Relaxed structures from a DFT study of interstitial H near the interface of orthorhombic HfO2(100) on amorphous Al2O3

They can include metastable forms and reference structures, such as a clean host or a free molecule. Learned potentials proposed many of the starting structures, and made any amorphous part.

A periodic cell (Al54HHf50O181, charge -1), relaxed in r2SCAN:
286
Lattice="11.2608 0 0 0.0512 11.2991 0 0 0 24.4026" pbc="T T T"
O 6.201 1.568 0.111
O 1.387 3.435 0.146
O 7.083 3.951 0.065
O 3.651 8.165 0.105
O 4.497 10.737 0.092
O 4.671 4.47 0.243
O 8.552 6.124 0.157
O 7.412 8.755 0.183
O 10.081 10.139 0.402
O 8.932 2.201 0.455
O 1.84 11.012 0.538
O 11.085 6.37 0.571
Hf 6.415 11.021 0.947
Hf 1.907 1.705 1.125
Hf 8.838 4.27 1.126
Hf 4.138 6.38 1.052
Hf 11.014 8.29 1.081
Hf 1.101 5.055 1.434
Hf 3.221 9.694 1.447
Hf 5.534 3.02 1.463
Hf 7.511 7.216 1.515
Hf 9.847 0.662 1.55
O 3.771 1.801 1.818
O 10.61 3.979 2.043
O 1.494 8.513 2.013
O 8.155 10.929 1.977
O 5.908 6.162 2.234
O 9.454 7.927 2.39
O 0.445 1.163 2.481
O 2.837 5.618 2.527
O 5.086 10.164 2.453
O 7.312 3.408 2.553
O 6.048 1.199 2.699
O 3.84 7.969 2.712
O 1.652 3.377 2.766
O 8.357 5.661 2.775
O 10.533 10.296 2.869
O 7.101 8.516 3.131
O 2.657 10.85 3.146
O 9.377 1.775 3.231
O 4.897 3.914 3.237
O 0.421 6.279 3.168
Hf 4.337 0.628 3.709
Hf 8.802 9.637 3.697
Hf 11.12 2.89 3.766
Hf 6.593 5.108 3.847
Hf 2.1 7.401 3.758
Hf 7.534 1.833 4.072
Hf 3.082 4.076 4.112
Hf 9.866 6.345 4.071
Hf 5.31 8.617 4.076
Hf 0.811 10.857 4.094
O 3.168 1.997 4.621
O 0.934 8.807 4.631
O 7.704 11.063 4.632
O 9.963 4.307 4.656
O 5.43 6.569 4.69
O 0.15 1.292 5.117
O 2.414 5.822 5.119
O 9.188 8.083 5.071
O 4.679 10.361 5.102
O 6.911 3.531 5.177
O 3.542 8.095 5.349
O 5.778 1.292 5.353
O 1.311 3.54 5.383
O 8.067 5.807 5.353
O 10.332 10.33 5.426
O 8.793 2.017 5.839
O 11.065 6.543 5.832
O 6.581 8.818 5.809
O 2.073 11.044 5.846
O 4.313 4.273 5.852
Hf 1.945 1.784 6.388
Hf 8.715 4.069 6.396
Hf 4.213 6.346 6.385
Hf 10.966 8.599 6.39
Hf 6.489 10.858 6.374
Hf 9.941 0.611 6.721
Hf 5.476 2.856 6.737
Hf 0.97 5.123 6.715
Hf 7.739 7.39 6.695
Hf 3.256 9.656 6.726
O 6.059 6.212 7.235
O 3.764 1.687 7.29
O 10.539 3.95 7.291
O 1.534 8.528 7.276
O 8.285 10.761 7.303
O 0.472 1.105 7.723
O 7.251 3.392 7.747
O 2.743 5.636 7.694
O 9.508 7.913 7.742
O 5.05 10.16 7.772
O 6.128 1.134 8.011
O 1.616 3.366 8.031
O 8.431 5.634 7.959
O 3.904 7.909 7.961
O 10.618 10.149 8.014
O 7.164 8.459 8.433
O 9.381 1.743 8.488
O 4.9 3.942 8.489
O 0.402 6.242 8.457
O 2.699 10.738 8.501
Hf 4.38 0.566 9.031
Hf 11.075 2.845 9.03
Hf 6.614 5.125 8.988
Hf 2.134 7.351 8.985
Hf 8.823 9.659 9.066
Hf 9.858 6.345 9.339
Hf 0.834 10.761 9.293
Hf 7.578 1.829 9.409
Hf 3.098 3.989 9.354
Hf 5.383 8.532 9.379
O 5.352 6.484 9.797
O 3.178 1.943 9.921
O 0.933 8.748 9.892
O 7.694 11.108 9.949
O 10.013 4.313 9.984
O 2.453 5.719 10.213
O 0.183 1.188 10.286
O 6.982 3.569 10.333
O 9.283 8.069 10.387
O 8.028 5.85 10.515
O 4.739 10.291 10.459
O 3.523 8.028 10.614
O 10.266 10.376 10.608
O 5.715 1.327 10.688
O 1.294 3.468 10.708
O 6.794 8.842 10.955
O 8.833 1.999 11.169
O 4.339 4.21 11.21
O 11.068 6.559 11.184
O 2.102 10.881 11.181
Hf 1.857 1.554 11.501
Hf 8.578 4.126 11.636
Hf 4.091 6.25 11.593
Hf 11.022 8.697 11.628
Hf 6.491 10.794 11.681
Hf 0.779 5.013 11.927
Hf 7.86 7.372 11.942
Hf 3.398 9.492 12.088
Hf 9.961 0.595 12.158
Hf 5.295 2.707 12.202
O 5.891 6.8 12.298
O 3.38 1.943 12.737
O 10.383 4.054 12.652
O 2.383 5.851 12.703
O 1.516 8.488 12.695
O 8.39 10.617 12.683
O 0.387 1.613 12.917
O 7.075 3.332 12.941
O 5.253 9.672 13.035
O 8.284 5.653 13.068
O 9.661 8.04 13.112
O 11.073 10.299 13.074
O 6.008 0.871 13.195
O 3.794 7.667 13.366
Al 5.592 7.803 13.829
O 7.369 8.179 13.832
O 9.379 1.911 13.931
O 1.357 3.829 13.914
O 2.89 10.393 13.892
Al 10.913 2.938 13.959
Al 2.099 7.115 13.989
O 4.401 3.75 14.113
Al 8.619 9.457 14.07
Al 2.874 2.855 14.176
Al 1.192 9.912 14.157
Al 7.859 2.674 14.357
O 0.334 6.293 14.364
Al 7.653 5.72 14.717
O 5.899 6.058 14.75
Al 10.204 7.332 14.74
Al 6.242 0.289 14.836
Al 4.455 5.142 15.164
O 1.587 8.432 15.163
Al 4.013 9.822 15.164
O 7.661 10.49 15.226
O 2.754 5.809 15.318
O 8.029 4.102 15.403
Al 1 4.925 15.43
O 9.978 9.036 15.379
O 6.88 1.78 15.473
O 2.338 2.054 15.543
O 5.181 8.474 15.455
O 10.744 3.858 15.58
O 0.746 10.968 15.594
O 8.916 6.566 15.707
O 4.923 11.216 15.836
Al 1.618 0.898 16.527
Al 9.313 3.948 16.647
Al 10.93 9.986 16.568
O 3.075 9.777 16.661
O 4.443 4.801 16.911
H 0.722 7.047 16.887
Al 1.982 8.373 16.944
Al 8.108 10.253 16.916
Al 6.024 8.079 16.97
Al 7.257 1.959 17.159
O 8.999 2.297 17.277
O 1.301 4.887 17.268
O 7.776 8.574 17.273
O 6.594 6.404 17.363
O 9.691 10.888 17.379
Al 2.956 5.574 17.501
Al 4.227 10.88 17.546
Al 8.484 6.854 17.601
O 7.181 0.274 17.728
O 3.174 7.31 17.743
O 0.417 1.345 17.769
O 0.623 9.242 17.847
O 2.771 0.671 17.876
O 6.404 3.167 17.947
Al 5.923 4.811 17.881
O 8.897 5.059 17.946
O 5.322 9.372 17.913
Al 10.002 1.17 18.265
Al 0.296 5.951 18.378
O 10.149 7.128 18.428
O 4.999 0.161 19.105
Al 1.612 1.131 19.183
O 3.144 5.365 19.329
Al 11.261 8.344 19.309
O 1.242 7.06 19.412
Al 6.897 0.131 19.459
O 5.795 4.928 19.646
Al 5.014 9.286 19.621
O 10.171 2.235 19.743
O 1.694 2.88 19.729
O 10.869 4.841 19.675
O 7.834 6.818 19.655
Al 3.074 7.269 19.696
O 3.217 9.227 19.831
O 8.823 0.283 19.884
Al 9.08 5.224 19.877
O 4.977 7.531 19.88
O 0.523 11.209 20.018
O 9.74 8.991 20.117
Al 3.065 3.902 20.243
O 6.828 1.666 20.324
O 4.445 2.831 20.323
O 8.112 3.817 20.343
Al 6.212 6.433 20.339
Al 0.111 3.32 20.351
O 6.528 9.978 20.383
O 2.72 0.598 20.541
Al 4.393 1.091 20.459
Al 6.26 3.396 20.458
Al 8.597 2.089 20.597
Al 2.04 10.232 20.744
Al 10.22 10.628 20.67
Al 8.743 7.752 20.889
O 0.777 8.94 20.975
O 9.344 6.199 21.503
O 3.042 7.189 21.794
O 2.535 4.327 21.933
O 5.003 0.34 21.968
O 0.223 2.837 22.073
O 6.379 6.231 22.068
O 7.837 8.628 22.112
Al 6.313 10.324 22.117
O 6.217 3.495 22.281
O 8.726 2.063 22.363
Al 0.257 8.147 22.444
O 2.808 10.099 22.399
O 10.258 10.537 22.417
O 0.468 6.391 22.462
O 5.325 8.889 22.523
Al 2.131 5.934 22.636
Al 3.611 8.553 22.782
Al 1.794 3.012 22.883
Al 3.64 0.176 23.117
Al 6.591 7.757 23.11
Al 10.007 6.061 23.295
O 9.944 8.01 23.341
O 2.743 1.645 23.39
Al 7.299 2.469 23.404
Al 10.162 2.516 23.369
Al 6.023 4.955 23.396
Al 8.845 9.57 23.444
O 7.447 10.869 23.368
O 9.945 4.263 23.713
O 0.929 8.995 23.804
Al 0.296 10.708 23.815
O 11.139 1.169 24.196
O 5.903 6.668 24.323
O 2.427 5.855 24.369

A periodic cell (Al54HHf50O181, charge -1), relaxed in r2SCAN:
286
Lattice="11.2608 0 0 0.0512 11.2991 0 0 0 24.4026" pbc="T T T"
O 7.099 3.948 0.024
O 6.194 1.584 0.09
O 3.623 8.163 0.114
O 4.501 10.747 0.099
O 1.385 3.418 0.156
O 4.681 4.471 0.235
O 8.585 6.12 0.153
O 7.452 8.722 0.154
O 10.062 10.07 0.377
O 8.983 2.191 0.503
O 11.095 6.461 0.541
O 1.827 10.967 0.54
Hf 6.424 11.044 0.933
Hf 1.911 1.678 1.119
Hf 8.837 4.251 1.128
Hf 4.138 6.378 1.055
Hf 11.068 8.339 1.204
Hf 1.08 5.073 1.418
Hf 9.857 0.635 1.541
Hf 5.534 3.027 1.455
Hf 7.525 7.202 1.504
Hf 3.258 9.702 1.46
O 3.775 1.803 1.814
O 8.165 10.91 1.974
O 10.608 4.027 2.07
O 1.552 8.544 2.063
O 5.916 6.141 2.224
O 9.441 7.906 2.402
O 0.448 1.148 2.481
O 7.314 3.401 2.54
O 2.823 5.622 2.522
O 5.109 10.169 2.457
O 6.061 1.201 2.682
O 3.873 7.96 2.715
O 1.646 3.381 2.762
O 8.356 5.648 2.776
O 10.574 10.226 2.837
O 0.419 6.34 3.137
O 7.11 8.505 3.126
O 2.675 10.868 3.147
O 9.392 1.75 3.229
O 4.897 3.911 3.231
Hf 4.355 0.634 3.709
Hf 8.807 9.625 3.689
Hf 11.127 2.884 3.763
Hf 6.596 5.104 3.846
Hf 2.133 7.398 3.775
Hf 7.547 1.826 4.064
Hf 3.081 4.068 4.105
Hf 9.867 6.338 4.065
Hf 5.33 8.618 4.081
Hf 0.828 10.852 4.095
O 3.176 1.997 4.62
O 0.958 8.808 4.644
O 7.707 11.055 4.622
O 9.976 4.302 4.659
O 5.441 6.568 4.688
O 0.163 1.286 5.115
O 2.421 5.812 5.117
O 9.197 8.077 5.07
O 4.687 10.36 5.103
O 6.924 3.523 5.168
O 5.789 1.29 5.345
O 1.317 3.535 5.383
O 8.075 5.802 5.353
O 3.557 8.09 5.352
O 10.337 10.329 5.405
O 8.804 2.011 5.832
O 4.325 4.271 5.846
O 11.078 6.54 5.823
O 6.595 8.815 5.809
O 2.083 11.041 5.843
Hf 1.954 1.782 6.389
Hf 8.724 4.065 6.394
Hf 4.226 6.338 6.388
Hf 10.976 8.596 6.384
Hf 6.499 10.856 6.373
Hf 9.952 0.606 6.717
Hf 5.484 2.854 6.734
Hf 0.976 5.12 6.716
Hf 7.753 7.386 6.696
Hf 3.265 9.653 6.729
O 6.07 6.209 7.234
O 3.775 1.685 7.286
O 10.547 3.947 7.29
O 1.543 8.525 7.276
O 8.296 10.757 7.296
O 0.481 1.103 7.721
O 7.259 3.39 7.742
O 2.752 5.633 7.691
O 9.521 7.909 7.739
O 5.06 10.158 7.77
O 6.138 1.131 8.007
O 1.625 3.363 8.03
O 8.441 5.631 7.958
O 3.913 7.906 7.96
O 10.628 10.148 8.004
O 7.175 8.456 8.431
O 9.39 1.74 8.482
O 4.908 3.941 8.484
O 0.411 6.238 8.455
O 2.708 10.738 8.498
Hf 4.39 0.565 9.031
Hf 11.083 2.843 9.03
Hf 6.625 5.123 8.989
Hf 2.143 7.349 8.984
Hf 8.833 9.657 9.064
Hf 9.868 6.343 9.339
Hf 0.842 10.759 9.291
Hf 7.588 1.827 9.408
Hf 3.108 3.986 9.355
Hf 5.394 8.53 9.38
O 5.363 6.482 9.796
O 3.188 1.941 9.921
O 0.942 8.747 9.889
O 7.703 11.105 9.944
O 10.022 4.311 9.982
O 2.463 5.717 10.211
O 0.192 1.187 10.284
O 6.993 3.568 10.329
O 9.293 8.068 10.385
O 8.037 5.849 10.515
O 4.748 10.29 10.454
O 3.534 8.026 10.611
O 10.275 10.376 10.603
O 5.724 1.326 10.687
O 1.304 3.466 10.707
O 6.805 8.841 10.952
O 8.842 1.998 11.165
O 4.349 4.208 11.208
O 11.077 6.559 11.181
O 2.111 10.882 11.176
Hf 1.864 1.553 11.502
Hf 8.585 4.126 11.636
Hf 4.1 6.249 11.593
Hf 11.031 8.697 11.628
Hf 6.5 10.793 11.681
Hf 0.788 5.013 11.925
Hf 7.871 7.373 11.942
Hf 3.405 9.491 12.085
Hf 9.969 0.596 12.157
Hf 5.301 2.705 12.204
O 5.9 6.799 12.299
O 10.39 4.057 12.649
O 3.385 1.947 12.739
O 2.391 5.853 12.702
O 1.527 8.488 12.686
O 8.4 10.618 12.68
O 0.392 1.617 12.916
O 7.082 3.331 12.938
O 5.261 9.669 13.023
O 8.29 5.653 13.068
O 9.67 8.042 13.111
O 11.085 10.302 13.068
O 6.017 0.87 13.197
O 3.803 7.668 13.364
Al 5.601 7.808 13.828
O 7.378 8.184 13.828
O 9.382 1.917 13.931
O 1.361 3.835 13.912
O 2.899 10.398 13.886
Al 10.917 2.944 13.96
Al 2.106 7.118 13.987
O 4.409 3.757 14.111
Al 8.627 9.461 14.072
Al 2.881 2.864 14.176
Al 1.202 9.92 14.157
Al 7.863 2.68 14.36
O 0.342 6.299 14.366
Al 7.665 5.73 14.721
Al 10.21 7.336 14.745
Al 6.247 0.298 14.842
O 5.911 6.066 14.757
Al 4.466 5.148 15.166
O 1.597 8.441 15.154
Al 4.018 9.823 15.164
O 7.67 10.5 15.224
O 2.765 5.812 15.317
O 8.028 4.108 15.405
Al 1.007 4.931 15.43
O 9.987 9.043 15.377
O 6.875 1.795 15.479
O 2.342 2.067 15.544
O 5.194 8.483 15.45
O 10.746 3.867 15.579
O 0.751 10.977 15.591
O 8.924 6.57 15.709
O 4.922 11.222 15.832
Al 1.612 0.914 16.525
Al 9.314 3.963 16.648
Al 10.944 9.986 16.569
O 3.083 9.771 16.658
O 4.459 4.807 16.912
H 0.786 7.047 16.878
Al 1.993 8.364 16.941
Al 8.121 10.262 16.915
Al 6.036 8.091 16.969
Al 7.254 1.974 17.166
O 8.998 2.31 17.278
O 1.311 4.883 17.265
O 7.785 8.587 17.274
O 6.604 6.425 17.39
O 9.705 10.892 17.38
Al 2.966 5.573 17.502
Al 4.224 10.888 17.541
Al 8.496 6.871 17.637
O 7.194 0.285 17.719
O 0.414 1.364 17.766
O 3.191 7.307 17.753
O 0.637 9.242 17.845
O 2.754 0.661 17.87
Al 5.935 4.825 17.89
O 5.32 9.377 17.909
O 6.396 3.167 17.983
O 8.876 5.062 17.951
Al 10.003 1.178 18.258
Al 0.304 5.934 18.382
O 10.186 7.129 18.366
O 4.999 0.209 19.061
Al 1.606 1.121 19.183
O 3.145 5.352 19.33
Al 11.261 8.332 19.294
Al 6.874 0.126 19.442
O 1.244 7.045 19.417
Al 5.008 9.254 19.611
O 1.683 2.868 19.738
O 10.856 4.817 19.652
O 5.817 4.952 19.65
O 7.912 6.826 19.713
Al 3.081 7.253 19.699
O 10.167 2.201 19.761
O 3.225 9.216 19.842
O 8.803 0.254 19.893
Al 9.054 5.186 19.881
O 4.988 7.512 19.888
O 0.522 11.19 20.007
O 9.756 8.935 20.147
Al 3.06 3.886 20.239
O 4.442 2.824 20.293
O 8.097 3.76 20.304
Al 6.268 6.455 20.339
Al 4.402 1.084 20.45
O 6.807 1.637 20.352
Al 0.097 3.306 20.356
Al 6.254 3.385 20.404
O 6.48 9.987 20.354
O 2.724 0.588 20.539
Al 8.585 2.048 20.607
Al 2.04 10.227 20.738
Al 10.212 10.597 20.655
O 0.804 8.928 20.969
Al 8.848 7.698 21.096
O 9.311 6.017 21.531
O 3.031 7.175 21.801
O 2.547 4.295 21.938
O 4.997 0.318 21.961
O 0.212 2.822 22.081
O 6.386 6.248 22.077
O 7.728 8.688 22.069
Al 6.324 10.283 22.097
O 6.179 3.517 22.241
O 8.703 2.075 22.383
O 0.479 6.33 22.444
Al 0.288 8.086 22.401
O 2.763 10.092 22.421
O 10.239 10.575 22.406
O 5.281 8.896 22.542
Al 2.145 5.898 22.634
Al 3.579 8.546 22.788
Al 1.785 2.991 22.888
O 9.849 7.982 22.939
Al 3.64 0.161 23.106
Al 6.555 7.772 23.111
Al 7.228 2.487 23.331
Al 10.019 6.013 23.27
O 2.733 1.623 23.399
Al 10.155 2.493 23.388
Al 6.021 4.968 23.378
Al 8.831 9.571 23.397
O 7.429 10.869 23.375
O 9.995 4.241 23.762
O 0.838 8.925 23.818
Al 0.28 10.669 23.788
O 11.142 1.129 24.195
O 5.894 6.676 24.328
O 2.431 5.839 24.367

A periodic cell (Al54HHf50O181, charge +1), relaxed in r2SCAN:
286
Lattice="11.2608 0 0 0.0512 11.2991 0 0 0 24.4026" pbc="T T T"
O 7.086 3.942 0.022
O 6.164 1.586 0.084
O 3.609 8.154 0.11
O 7.464 8.701 0.145
O 4.491 10.742 0.093
O 1.377 3.405 0.152
O 4.666 4.468 0.234
O 8.581 6.103 0.157
O 10.051 10.052 0.377
O 8.969 2.178 0.523
O 11.082 6.458 0.536
O 1.811 10.952 0.55
Hf 6.408 11.048 0.922
Hf 1.895 1.662 1.116
Hf 8.821 4.234 1.133
Hf 4.123 6.372 1.055
Hf 11.06 8.335 1.222
Hf 1.065 5.061 1.413
Hf 9.846 0.619 1.547
Hf 5.513 3.023 1.454
Hf 7.514 7.189 1.504
Hf 3.248 9.696 1.453
O 3.758 1.794 1.821
O 8.149 10.895 1.977
O 10.593 4.027 2.078
O 1.545 8.541 2.073
O 5.899 6.132 2.226
O 9.424 7.893 2.406
O 0.436 1.138 2.491
O 7.294 3.395 2.54
O 2.802 5.618 2.525
O 5.094 10.166 2.459
O 6.048 1.195 2.676
O 3.864 7.951 2.713
O 1.629 3.376 2.763
O 8.339 5.638 2.783
O 10.565 10.205 2.834
O 0.401 6.342 3.138
O 7.091 8.493 3.128
O 9.378 1.74 3.234
O 4.876 3.905 3.237
O 2.662 10.858 3.15
Hf 4.335 0.633 3.696
Hf 8.786 9.616 3.676
Hf 11.11 2.877 3.757
Hf 6.575 5.099 3.843
Hf 2.119 7.392 3.769
Hf 7.528 1.821 4.05
Hf 3.058 4.065 4.1
Hf 9.848 6.33 4.061
Hf 5.309 8.618 4.07
Hf 0.815 10.845 4.086
O 3.155 1.994 4.622
O 7.689 11.048 4.625
O 9.957 4.294 4.663
O 5.426 6.567 4.696
O 0.943 8.799 4.652
O 0.149 1.281 5.116
O 2.403 5.809 5.132
O 9.178 8.069 5.068
O 4.669 10.358 5.109
O 6.907 3.517 5.165
O 5.768 1.29 5.335
O 3.536 8.087 5.35
O 1.293 3.538 5.389
O 8.056 5.796 5.363
O 10.316 10.324 5.4
O 8.787 2.008 5.832
O 11.059 6.53 5.842
O 6.572 8.817 5.817
O 2.061 11.035 5.847
O 4.301 4.271 5.852
Hf 1.938 1.778 6.375
Hf 8.709 4.051 6.376
Hf 4.202 6.333 6.375
Hf 10.957 8.59 6.367
Hf 6.483 10.859 6.354
Hf 9.942 0.603 6.696
Hf 5.465 2.851 6.713
Hf 0.955 5.112 6.721
Hf 7.722 7.388 6.678
Hf 3.248 9.652 6.71
O 6.048 6.206 7.236
O 3.759 1.676 7.282
O 10.525 3.957 7.303
O 1.52 8.519 7.291
O 8.278 10.761 7.301
O 0.465 1.097 7.714
O 7.234 3.39 7.737
O 2.728 5.634 7.727
O 9.49 7.904 7.725
O 5.046 10.156 7.78
O 6.125 1.128 7.995
O 1.607 3.36 8.032
O 8.41 5.629 7.969
O 3.897 7.907 7.951
O 10.616 10.136 7.998
O 9.378 1.738 8.477
O 4.881 3.938 8.484
O 0.378 6.235 8.519
O 7.161 8.459 8.459
O 2.699 10.724 8.503
Hf 4.367 0.582 9.015
Hf 11.074 2.828 9.021
Hf 6.58 5.117 8.971
Hf 2.123 7.353 8.973
Hf 8.827 9.668 9.034
Hf 9.801 6.333 9.293
Hf 5.349 8.576 9.333
Hf 0.832 10.751 9.271
Hf 7.569 1.821 9.367
Hf 3.076 3.993 9.353
O 5.356 6.512 9.783
O 3.163 1.944 9.908
O 0.908 8.708 9.91
O 10.012 4.322 9.98
O 7.698 11.112 9.961
O 0.203 1.176 10.257
O 6.998 3.559 10.319
O 2.375 5.72 10.27
O 9.308 8.06 10.352
O 8.001 5.856 10.529
O 4.724 10.318 10.482
O 3.521 8.039 10.602
O 10.258 10.393 10.61
O 5.715 1.347 10.666
O 1.291 3.442 10.718
O 6.73 8.883 10.981
O 8.865 2.019 11.157
O 4.357 4.237 11.171
O 2.065 10.849 11.171
Hf 1.856 1.53 11.495
Hf 8.62 4.093 11.57
Hf 4.148 6.275 11.555
O 10.943 6.527 11.579
Hf 11.039 8.749 11.645
Hf 6.487 10.856 11.683
Hf 7.811 7.457 11.841
Hf 0.964 5.007 11.962
Hf 3.396 9.515 12.075
Hf 9.933 0.573 12.169
Hf 5.34 2.756 12.173
O 5.929 6.77 12.318
O 3.424 1.933 12.685
O 10.417 4.198 12.723
O 1.527 8.476 12.729
O 8.376 10.582 12.688
O 2.568 5.807 12.751
O 0.354 1.613 12.888
O 7.096 3.482 12.927
O 8.467 5.741 13.045
O 9.609 8.111 13.033
O 5.237 9.782 13.139
O 11.075 10.291 13.106
O 6.106 0.978 13.166
O 3.827 7.726 13.358
Al 10.102 6.407 13.518
O 9.357 2.005 13.896
Al 10.925 2.945 13.93
O 1.414 3.778 13.85
Al 5.591 7.767 13.866
O 7.391 8.042 13.899
O 2.861 10.405 13.857
Al 2.149 7.117 13.982
Al 2.936 2.814 14.142
O 4.455 3.717 14.104
O 0.471 6.18 14.143
Al 8.631 9.41 14.109
Al 1.203 9.843 14.183
Al 7.879 2.839 14.358
Al 7.644 5.931 14.664
Al 6.348 0.411 14.814
O 5.877 6.066 14.75
Al 4.204 9.943 14.976
Al 4.473 5.096 15.168
O 1.568 8.337 15.239
O 7.614 10.499 15.192
O 2.773 5.763 15.333
O 9.252 6.584 15.303
O 8.069 4.306 15.36
Al 1.026 4.921 15.356
O 6.957 1.897 15.473
O 2.384 2.069 15.529
O 10.779 3.895 15.541
O 5.245 8.512 15.45
H 9.454 7.521 15.555
O 9.714 9.251 15.585
O 0.781 10.922 15.613
O 4.954 0.047 15.763
Al 1.687 0.876 16.485
O 3.209 9.908 16.475
Al 9.33 4.079 16.613
Al 10.963 9.961 16.602
Al 8.327 10.222 16.802
O 4.455 4.851 16.927
Al 2.195 8.594 16.9
Al 6.09 8.143 16.96
Al 7.32 1.969 17.175
O 9.06 2.404 17.196
O 1.154 5.245 17.18
O 7.829 8.588 17.343
Al 2.929 5.638 17.45
O 6.654 6.453 17.38
O 9.833 10.942 17.515
Al 4.333 10.963 17.455
O 7.346 0.266 17.691
O 0.525 1.463 17.705
O 3.093 7.359 17.734
O 2.795 0.621 17.846
O 0.721 9.128 17.789
O 6.452 3.2 17.924
Al 5.949 4.841 17.878
O 5.298 9.385 17.884
O 8.914 5.138 17.971
Al 8.437 6.952 17.989
Al 10.121 1.302 18.105
O 10.254 7.154 18.316
Al 0.208 5.85 18.572
O 5.068 0.286 18.958
Al 1.668 1.1 19.154
O 3.101 5.334 19.269
Al 0.058 8.335 19.313
Al 6.906 0.07 19.408
O 1.212 6.98 19.474
O 5.856 4.955 19.64
Al 4.963 9.215 19.574
O 10.118 2.075 19.728
O 1.659 2.844 19.73
O 10.799 4.703 19.741
Al 3.041 7.231 19.731
O 7.913 6.839 19.763
O 4.951 7.472 19.838
O 3.193 9.188 19.812
Al 9.02 5.097 19.992
O 0.551 11.168 19.964
O 8.667 0.133 20.14
O 9.792 8.889 20.149
Al 3.033 3.879 20.221
O 6.742 1.617 20.316
O 4.431 2.842 20.265
O 8.089 3.673 20.308
O 6.394 9.954 20.318
Al 4.484 1.089 20.405
Al 0.06 3.162 20.382
Al 6.238 3.372 20.406
Al 6.234 6.459 20.367
O 2.79 0.571 20.495
Al 8.532 1.928 20.635
Al 2.058 10.236 20.735
Al 10.211 10.586 20.651
O 0.836 8.921 20.968
Al 8.888 7.704 21.185
O 9.277 5.98 21.565
O 3.028 7.157 21.789
O 5.019 0.317 21.945
O 2.51 4.283 21.918
O 0.193 2.74 22.094
O 6.383 6.255 22.086
O 7.711 8.714 22.057
Al 6.336 10.265 22.067
O 6.159 3.525 22.234
O 8.676 2.064 22.403
O 0.465 6.329 22.435
Al 0.291 8.09 22.402
O 2.77 10.09 22.413
O 10.288 10.556 22.406
O 5.274 8.887 22.538
Al 2.129 5.885 22.633
Al 3.575 8.539 22.786
Al 1.774 2.971 22.887
O 9.834 7.977 22.891
Al 3.662 0.163 23.081
Al 6.549 7.782 23.125
Al 7.194 2.486 23.326
Al 10.027 5.988 23.299
O 2.725 1.604 23.395
Al 10.131 2.462 23.412
Al 6.008 4.969 23.388
Al 8.824 9.587 23.402
O 7.416 10.863 23.382
O 10.001 4.216 23.772
O 0.829 8.904 23.831
Al 0.284 10.656 23.798
O 11.127 1.112 24.221
O 5.883 6.674 24.332
O 2.416 5.829 24.363
